DFT results

Compound  Space group  System  Functional  Remark  Result  observed
RhMgGe3  I4mm  -  LAK  doubtful: it includes the strain energy of another functional's geometry  ΔE_f -0.07 eV atom⁻¹  -
InYO3  R3c  -  DFT-PBE  -  direction-averaged hole mass m_h (harmonic mean) 2.071 m_0  -
NiFe3  Pm-3m  keeping the Fe3Pd lattice  DFT-PBEsol  -  N(E) within ~0.2 eV of E_F 1.209 states/eV per atom; average band velocity magnitude at E_F 2.835 10⁵ m/s; spin polarisation near the Fermi level -72.56 %; elastic modulus C11 95.79 GPa; elastic modulus C12 121.1 GPa; elastic modulus C44 38.82 GPa  -
zinc-blende ScN  -  -  B3LYP  -  calculated smallest valence-to-conduction band gap at the same k-point 4.080 eV  ScN (rock-salt, Fm-3m): smallest direct gap = 2.1 eV
Pb3F5I  Cmc21  pressure: 4.5 GPa  SevenNet-l3i5 (machine-learned potential)  -  V/N 18.6 Å³/atom  -
fluorite-type PtAl2  Fm-3m  +2% biaxial strain in the (001) plane  MEAM (force field)  -  lowest ω_opt(Γ) (< 0 if imaginary) 294.5 cm⁻¹  -
Ge4OS3  Pm  -  rev-vdW-DF2  -  calculated smallest valence-to-conduction band gap at the same k-point 1.355 eV  -
GaS  -  sheet, +1.5% biaxial strain in its plane  DFT-PBE  -  conduction-band effective mass 0.21 m_0  -
TaAlPb2O6  P4/mmm  -  DFT (LDA)  -  V/N 11.9 Å³/atom  -
NbTaLiCsO6  R3m  -  DFT-HSE06  -  calculated smallest valence-to-conduction band gap at the same k-point 4.176 eV  -
ordered Sn0.4Ge0.2Si0.4  R3m  -  PET-MAD-S 1.6 (machine-learned potential)  -  shear modulus (VRH average) 29.87 GPa; polycrystalline Young's modulus (Hill) 76.69 GPa; elastic modulus C11 102.5 GPa; elastic modulus C12 39.76 GPa; elastic modulus C13 33.49 GPa; elastic modulus C33 113.0 GPa  -
YInAlN3  P3m1  -  DFT (LDA)  -  conduction-band effective mass 0.42 m_0  -
SnC  R3m  under biaxial strain of -1.5% in the (0001) plane  DFT-PBE  -  out-of-plane strain normal to (0001) 0.530 %  -
ZrFe2SrO6  R32  -  DFT-PBE  -  lattice parameter along the a axis 5.511 angstrom; c-axis length 13.42 angstrom; theoretical density 5.455 g/cm^3; mean NN distance 2.019 angstrom  -
MoSnLi2O6  R3  -  GW (G0W0 from PBE)  -  calculated bandgap 3.37 eV  -
Re2Cr  P-3m1  +2.4% biaxial strain in the (10-10) plane  DFT-PBE  -  V/N 14.5 Å³/atom  -